Simulation summary

| Compound | System | Functional | Remark | PKa at 25 °C |
|---|---|---|---|---|
| [NbO(OH)(H2O)4]²⁺(aq) ⇌ [NbO(OH)2(H2O)3]⁺(aq) + H⁺(aq) | - | ωB97M-V/SMD//B3LYP-D4 with 12 explicit outer waters plus a DLPNO-CCSD(T) correction found without them | the same calculation in ωB97M-V/SMD missed its lab check; the method's mean absolute error on like measurements is 1.9 log units | 1.0 |
| the aqueous equilibrium [Cu(SO4)(H2O)2]⁻ ⇌ [Cu(SO4)(OH)]²⁻ + H2O + H⁺ | ligand, in any protonation state: sulfate | PBE0-D3(BJ)/SMD//B3LYP-D4 with 12 explicit outer waters | the same calculation in ωB97M-V/SMD missed its lab check; the method's mean absolute error on like measurements is 2.2 log units | 9.1 |
| H2O uptake by the [Si(C6H4O2)2(OH)]⁻ anion in aqueous solution yielding the [Si(C6H4O2)2(OH)2]²⁻ dianion and H⁺ | ligand, in any protonation state: catecholate | r²SCAN-D4/SMD//B3LYP-D4 with no outer waters and a literature proton hydration energy | the same calculation in ωB97M-V/SMD missed its lab check; the method's mean absolute error on like measurements is 4.0 log units | 13.9 |
| reaction [SbCl(OH)2] + H2O ⇌ [SbCl(OH)3]⁻ + H⁺ in aqueous solution | - | ωB97M-V/C-PCM//B3LYP-D4 with no outer waters and a literature proton hydration energy | the same calculation in ωB97M-V/SMD missed its lab check | 0.3 |